Simulation summary

1. CInIrY2 (#123): DFT-r2SCAN wavelength (dip in reflectance) 500 nm, reflectance (dip in reflectance) 44 %